Computed values

Compound; Space group; System; Method; Result; measured
K₃TaO₄; Pnma, No. 62; interstitial H; the study of a defect (r²SCAN, against HSE06's band edges); defect's formation energy in mid-gap, under the growth that favours it 0.87 eV; -
LaCo₂Al₉; P6/mmm, No. 191; -; a search for other structures (r²SCAN, from learned potentials' guesses); height above the crystal of the lowest other structure that a search finds 31 meV per atom; -
CsGaS2-mC16; C2/c; -; r²SCAN+rVV10; net magnetic moment 0.00 μB/atom; -
ordered Sn₀.₇₅Ge₀.₂₅WO₄; R3, No. 146; -; HSE06; computed band gap 4.84 eV; -
FeAsO4; P3121; -; r²SCAN+rVV10; bulk modulus 28 GPa; -
CaPbO₃; R3c, No. 161; -; HSE06; formation energy -1.72 eV/atom; -
Ba₄InAs₃Te; Pbam, No. 55; -; r²SCAN+rVV10; formation energy -1.39 eV/atom; -
spinel CoCr2O4; Fd-3m; (100) surface; RPBE; "adsorption energy of O by RPBE 0.49 eV; adsorption energy of CO by RPBE -1.43 eV; adsorption energy of O less that of CO by RPBE 1.92 eV"; -
ordered Cs₀.₅Rb₀.₅MnZnAs₂; C222, No. 21; -; r²SCAN; net magnetic moment 0.80 μB/atom; -
Mn₄GaSe₈; F4̄3m, No. 216; -; r²SCAN, Reuss's bound at 300 K; Reuss bulk modulus at 300 K by r2SCAN 48.0 GPa; -
LiInSe₂(112) slab; P4̄m2, No. 115; -; r²SCAN+rVV10; surface energy 0.56 J/m2; -
CaZr₂N₃; I4/mmm, No. 139; -; PBEsol; formation energy -1.67 eV/atom; -
TaS₂; Ama2, No. 40; -; r²SCAN+rVV10; "density 6.67 g/cm³; energy above competing phases 10 meV/atom; cohesive energy 6.03 eV/atom"; "TaS2 (hexagonal, P63/mmc): density = 6.86 g/cm³; TaS2 (phase not stated): cohesive energy = 5.87 eV per atom"
CuZn₇Al₇GeP₈S₈; R3m, No. 160; -; r²SCANh; "computed band gap with spin-orbit coupling 1.45 eV; density 3.37 g/cm³; energy above competing phases 23 meV/atom"; -
ZnSe₂O₅; Pbcn, No. 60; -; r²SCAN; volume 13.4 Å³/atom; -
Ba₄Pt₄CdZn₂In; P222, No. 16; -; r²SCAN; formation energy -0.68 eV/atom; -